Calculated properties

| Formula | Symmetry | System | Method | Remark | Energy of substitution [eV] |
|---|---|---|---|---|---|
| GaAlNP | P4̄m2 | C on the N site (C(N)), 1 in 8 | LDA | doubtful: it includes the strain energy of another functional's geometry | 3.0 |
| Ti6NbBi | Amm2 | Ag substituting for Bi, 1 in 4 | r2SCAN | - | 1.0 |
| UReB₄ | Cmmm | Nb on the U site (Nb(U)), 1 in 4 | PBEsol | - | 1.3 |
| ScMn₃Ni₈ | P3m1 | Cu on the Mn site (Cu(Mn)) (next to 3 Mn, 12 Ni and 1 Sc), 1 in 9 | MACE-MPA-0 (machine-learned potential) | - | 0.2 |
| ZrZnInAl | Pmmm | Mg on the In site (Mg(In)), 1 in 8 | r²SCAN+rVV10 | doubtful | 0.1 |
| GeGa₂O₄ | Ama2 | N on the O site (N(O)) (site 1 of 3), 1 in 24 | PBEsol | - | 4.3 |
| GaAlO₃ | Cm | Pb on the Ga site (Pb(Ga)) (site 2 of 3), 1 in 9 | r²SCAN+rVV10 | - | 3.7 |
| Mg₂WRh₃ | P4/mmm | Pb on the Mg site (Pb(Mg)), 1 in 8 | HSE06 | - | 0.4 |
| Ge₅Si₇ | P4̄m2 | Al on the Si site (Al(Si)) (site 1 of 4), 1 in 28 | r²SCAN+rVV10 | - | 0.5 |
| Ta₂Mo₂SSe₇ | Pm | Bi on the Se site (Bi(Se)) (site 4 of 7), 1 in 14 | HSE06+D3(BJ) | - | 1.9 |
| PtIn2 | Fm-3m | Hg substituting for In, 1 in 16 | LDA | doubtful: it includes the strain energy of another functional's geometry | 0.7 |
| β-molybdenum digermanide | I4/mmm | Mn on the Mo site (Mn(Mo)), 1 in 9 | r²SCAN+rVV10 | - | 1.1 |
| Ga2Al2N3As | P1 | Si substituting for As (next to 1 Al and 3 Ga), 1 in 4 | r2SCAN | - | 0.9 |
| InAl₅As₂Sb₄ | P3m1 | Sn on the Sb site (Sn(Sb)) (site 3 of 4), 1 in 12 | HSE06 | doubtful: it includes the strain energy of another functional's geometry | 1.5 |
| Pd7CuAs2 | I4/mmm | Ge substituting for As, 1 in 6 | PET-OMat-S (machine-learned potential) | - | -0.3 |
| Rb₂Cu₂TiS₄ | P4₂/mcm | Hf on the Ti site (Hf(Ti)), 1 in 4 | HSE06 | - | 0.0 |
| La₂Pd₂In | P4/mbm | Ag on the Pd site (Ag(Pd)), 1 in 12 | r2SCAN | - | 1.1 |
| GeSiCSn | I2₁2₁2₁ | N on the C site (N(C)), 1 in 8 | N12 | doubtful: it includes the strain energy of another functional's geometry | -0.7 |
| Co₂AlSi₂ | P3̄m1 | Mg on the Co site (Mg(Co)), 1 in 12 | MACE-MPA-0 (machine-learned potential) | - | 2.7 |
| La₂SnI₂ | R3̄m | Bi on the La site (Bi(La)), 1 in 14 | vdW-DF-cx | doubtful: it includes the strain energy of another functional's geometry | 1.9 |
| HfNi4Au | F-43m | Co substituting for Ni, 1 in 16 | r²SCAN+rVV10 | - | 0.6 |
| potassium metatantalate | C2/m | Zr on the Ta site (Zr(Ta)), 1 in 6 | PET-OMat-S (machine-learned potential) | - | 0.6 |
| trisilver phosphate | R3c | As on the P site (As(P)), 1 in 8 | r²SCAN+rVV10 | - | 3.8 |
| Pt₃Al | P4/mbm | Cr on the Pt site (Cr(Pt)) (site 1 of 3), 1 in 24 | r2SCAN | - | 0.1 |
| tetragonal strontium hafnium oxide | - | Ag on the Sr site (Ag(Sr)), 1 in 6 | AM05 | doubtful: it includes the strain energy of another functional's geometry | 7.9 |
| Y₅Si₃ | P6₃/mcm | Re on the Si site (Re(Si)), 1 in 12 | AM05 | doubtful: it includes the strain energy of another functional's geometry | 2.9 |
| CuCd₂GaTe₄ | I4̄2m | Al on the Cd site (Al(Cd)), 1 in 8 | LDA | doubtful: it includes the strain energy of another functional's geometry | 0.4 |
| Cu3Au-type Pt₃In | - | Y on the In site (Y(In)), 1 in 8 | MACE-MPA-0 (machine-learned potential) | - | -2.4 |
| CuPN₂ | I4̄2d | Cl on the N site (Cl(N)), 1 in 16 | optB88-vdW | doubtful: it includes the strain energy of another functional's geometry | 4.4 |
| Ba2MgAu3Zn4 | P-4m2 | Cd substituting for Mg, 1 in 4 | HSE06 | - | -0.1 |
| Ruddlesden-Popper distrontium titanate | I4/mmm | Co on the Ti site (Co(Ti)), 1 in 5 | MS0 | doubtful: it includes the strain energy of another functional's geometry | 6.9 |
| La₃Pd₄Ge₄ | C2/m | Bi on the Ge site (Bi(Ge)) (5-fold site), 1 in 12 | HSE06 | - | 0.5 |